| Compound | Symmetry | System | Theory | Remark | Formation energy [eV] |
|---|---|---|---|---|---|
| V2Pd | Fd-3m | neutral V-on-Pd antisite, 24-atom cell, V-rich | N12 | doubtful: it includes the strain energy of another functional's geometry | 0.51 |
| BaNaBO₃ | C2/m, no. 12 | neutral point defect V_Na (site 2 of 2), 48-atom host supercell, chemical potentials taken from the elemental phases | GGA-PBEsol | - | 3.74 |
| Al₃In₂PdY₃ | P31m, no. 157 | neutral point defect Hᵢ, 27-atom host supercell, chemical potentials taken from the elemental phases | PET-OMat-S (machine-learned potential) | - | -0.06 |
| trigonal BaSi2 | P-3m1 | neutral H interstitial, 27-atom cell, Ba-rich | LDA | doubtful: it includes the strain energy of another functional's geometry | -0.32 |
| RhCo5Ni2 | Pmmn | neutral Co-on-Ni antisite, 32-atom cell, from the pure elements | GGA-PBEsol | - | 0.08 |
| TiZr₂Hf₂Se₁₀ | P3m1, no. 156 | neutral point defect Zr_Hf (site 1 of 2), 45-atom host supercell, chemical potentials taken from the elemental phases | r2SCAN+D3(BJ) | - | -0.06 |
| Pt₂TiS₂Se₄ | P3̄m1, no. 164 | neutral point defect Se_S, 36-atom host supercell, chemical potentials taken from the elemental phases | vdW-DF-C09 | doubtful: it includes the strain energy of another functional's geometry | 0.56 |
| SnGe₂Si₇ | P1, no. 1 | neutral point defect V_Si (site 6 of 7), 30-atom host supercell, chemical potentials taken from the elemental phases | GGA-PBEsol | doubtful | 2.00 |
| KHBr₂ | P6₃/mmc, no. 194 | neutral point defect V_H, 32-atom host supercell, chemical potentials taken from the elemental phases | r2SCAN+D3(BJ) | doubtful: it includes the strain energy of another functional's geometry | 1.19 |
| InY₂P | R3̄m, no. 166 | neutral point defect V_P, 28-atom host supercell, chemical potentials taken from the elemental phases | PET-OMat-S (machine-learned potential) | - | 3.81 |
| AlInAsSb | P3m1, no. 156 | neutral point defect Al_Sb, 36-atom host supercell, chemical potentials taken from the elemental phases | r²SCAN | doubtful | 2.52 |
| FeMn₄Ge₃ | P3̄1m, no. 162 | neutral point defect V_Fe, 32-atom host supercell, chemical potentials taken from the elemental phases | GGA-PBEsol | - | 0.86 |
| dialuminum trisulfide | R3̄, no. 148 | neutral point defect V_S, supercell size: 70 atoms, chemical potential limit: Al-rich | HSE | doubtful: it includes the strain energy of another functional's geometry | 2.12 |
| In₂Hf | P4/mmm, no. 123 | neutral point defect Cᵢ, supercell size: 24 atoms, chemical potential limit: Hf-rich | LDA | doubtful: it includes the strain energy of another functional's geometry | -0.45 |
| TiZrSi₂Se₂ | P4mm, no. 99 | neutral point defect Se_Si, 24-atom host supercell, chemical potentials taken from the elemental phases | PET-OMat-S (machine-learned potential) | - | 0.45 |
| Cd3ZnSn2O8 | Pm | neutral Zn-on-Sn antisite (site 2 of 2), 28-atom cell, from the pure elements | GGA-PBEsol | - | 4.36 |
| Ga2Al2NP3 | R3m | neutral P-on-N antisite, 32-atom cell, from the pure elements | SevenNet-l3i5 (machine-learned potential) | - | -0.43 |
| MoWS₄ | - | neutral point defect S_Mo in a sheet, 24-atom host supercell, chemical potentials taken from the elemental phases | HSE | - | 7.14 |
| Pd₄HfTe₅Se₅ | P3m1, no. 156 | neutral point defect V_Te (site 3 of 5), 45-atom host supercell, chemical potentials taken from the elemental phases | HSE | doubtful: it includes the strain energy of another functional's geometry | 0.49 |
| Ta₅HfC₆ | C2/m, no. 12 | neutral point defect V_C (site 1 of 2), 36-atom host supercell, chemical potentials taken from the elemental phases | SevenNet-l3i5 (machine-learned potential) | - | 0.78 |
| In₇As₅Sb₂ | Immm, no. 71 | neutral point defect Asᵢ, 28-atom host supercell, chemical potentials taken from the elemental phases | vdW-DF3-opt1 | doubtful: it includes the strain energy of another functional's geometry | 0.71 |
| AuSr₂Sb | P4/mmm, no. 123 | neutral point defect V_Sr, 32-atom host supercell, chemical potentials taken from the elemental phases | GGA-PBEsol | - | 2.59 |
| Mg2HfZrRh4 | P4/mmm | neutral Rh vacancy, 32-atom cell, from the pure elements | GGA-PBEsol | - | 2.54 |
| In₃Pd₄MgBa₂ | P4̄m2, no. 115 | neutral point defect Mg_Pd (site 1 of 3), 30-atom host supercell, chemical potentials taken from the elemental phases | PET-OMAD-S (machine-learned potential) | - | 0.95 |
| Ga3Al3N4P2 | P3m1 | neutral N vacancy (site 3 of 4), 36-atom cell, from the pure elements | SevenNet-l3i5 (machine-learned potential) | - | 3.75 |
| Ni₃Co₃Mn₂ | P4mm, no. 99 | neutral point defect Nᵢ, 32-atom host supercell, chemical potentials taken from the elemental phases | PET-OMat-S (machine-learned potential) | - | -0.20 |
| Co₂Ti₁₃ | P1̄, no. 2 | neutral point defect V_Ti (site 2 of 7), supercell size: 30 atoms, chemical potential limit: Ti-rich | BEEF-vdW | doubtful: it includes the strain energy of another functional's geometry | 1.04 |
| InPd₃Ba₂ | R3̄m, no. 166 | neutral point defect Pd_In, 24-atom host supercell, chemical potentials taken from the elemental phases | LDA | doubtful: it includes the strain energy of another functional's geometry | -0.04 |
| In₂PdZr | P4/mmm, no. 123 | neutral point defect Zr_Pd, 32-atom host supercell, chemical potentials taken from the elemental phases | r2SCAN+SOC | - | 1.58 |
| GaIn₅S₈ | I4̄, no. 82 | neutral point defect V_In (6-fold site), 28-atom host supercell, chemical potentials taken from the elemental phases | LDA | doubtful: it includes the strain energy of another functional's geometry | 0.45 |
| AlGa₃In₄Sb₈ | Pm, no. 6 | neutral point defect V_Sb (site 2 of 8), 32-atom host supercell, chemical potentials taken from the elemental phases | PBEsol+D3(BJ) | doubtful: it includes the strain energy of another functional's geometry | 2.56 |
| SnCd₂SiO₆ | R3, no. 146 | neutral point defect Cd_Sn, 40-atom host supercell, chemical potentials taken from the elemental phases | r2SCAN+D3(BJ) | - | 4.95 |